{"formula": "GaInO4Zn", "sg": "R3m, rhombohedral", "case": "substitutional W on the Zn site, ordered model, charge +4", "xc": "DFT-PBEsol", "remark": "its small supercell probably lowers the symmetry", "W-O bond length (3 nearest O atoms) [angstrom]": 1.81, "harmonic tungsten–oxygen stretch constant for the 3 closest oxygen atoms [eV/Å²]": 30.3, "d(W–O) for the 4th nearest O atom [angstrom]": 1.83, "k_stretch(W–O) for the 4th nearest O [eV/Å²]": 25.6, "d(W–O) for the 5th nearest O atom [angstrom]": 2.28, "k_stretch(W–O) for the 5th nearest O [eV/Å²]": -0.2}
{"formula": "α-Al2O3", "sg": "R-3c, rhombohedral", "case": "substitutional W on the Al site, charge +3", "xc": "DFT (r2SCAN)", "W-O bond length (3 nearest O atoms) [angstrom]": 1.84, "harmonic tungsten–oxygen stretch constant for the 3 closest oxygen atoms [eV/Å²]": 22.2, "distance from W to each of its 4th through 6th closest O neighbors [angstrom]": 1.97, "bond-stretching force constant k between W and its 4th through 6th closest O atoms [eV/Å²]": 9.9}
{"formula": "rutile SnO2", "sg": "P42/mnm", "case": "W on Sn's site, charge +2", "xc": "DFT-PBEsol", "W-O bond length (4 nearest O atoms) [angstrom]": 1.93, "harmonic tungsten–oxygen stretch constant for the 4 closest oxygen atoms [eV/Å²]": 9.7, "distance from W to each of its 5th through 6th closest O neighbors [angstrom]": 1.96, "bond-stretching force constant k between W and its 5th through 6th closest O atoms [eV/Å²]": 7.0}